Calculated properties

GeS2Sr (space group No. 6) was studied in GGA-PBEsol (remark: without LO-TO splitting), where its maximum zone-center phonon frequency (no LO-TO splitting) equals 336 cm-1.

Within G0W0+BSE, RbHO (space group Cmc21) is found to have an electron–hole binding energy of the lowest direct excitonic state of 0.835 eV and a n(589 nm) with excitonic effects of 1.627.

Within r²SCAN, LaO3Sc (space group No. 187) (remark: without LO-TO splitting) is found to have a maximum zone-center phonon frequency (no LO-TO splitting) of 655 cm-1.

In3P2Sb (space group No. 115) was studied in r²SCAN, where its formation energy equals -0.29 eV/atom.